We ran hybrid DFT (HSE06) on Mg4CsSbAs2 (P4/mmm) (+2% biaxial strain in the (100) plane) and found that its conduction-band effective mass is 0.22 mₑ.